CoSi2/Si(110) Schottky contact, with interfacial As by r²SCAN → interface energy 1.03 J/m²
Ir2P/3C-SiC(110) Schottky contact by r²SCAN → interface energy 1.72 J/m²